First-principles data

Compound  Space group  System  Theory  Remark  ΔV_m (> 0 if the migration barrier rises under compression) [Å3]  Slope of migration energy vs. tensile biaxial strain in the (001) plane [meV/%]  Minimum strain derivative of the migration barrier over orientations, uniaxial stress along [110] (tensile strain positive) [meV/%]  Upper limit over orientations of the slope of hopping barrier versus tensile strain, uniaxial loading along [110] [meV/%]
cubic InP  F-43m  Ta_{i} migration, path: the lowest for long-range travel, charge +4  DFT (r2SCAN)  this method missed its lab check  5.3  -21  -18  -3